First-principles data

With HSE06 on r²SCAN geometries, we obtain for an O atom (bonded to 2 Ga and 1 Zn; to 3 Ga and 1 Zn without the defect; 3.09 Å from the defect) at an O vacancy holding two H (charge +2; as one H on metal and a hydroxyl; the missing O was bonded to 2 In and 1 Ga; nearest metals Ga at 1.9 Å, In at 2.0 Å, In at 2.3 Å, Ga at 3.3 Å and Zn at 3.6 Å) in amorphous InGaZnO4 (cooled at 3 K/ps) (remark: such values missed their lab check; a learned potential made the glass) a ¹⁷O NMR quadrupolar coupling parameter C_Q of 3.77 MHz.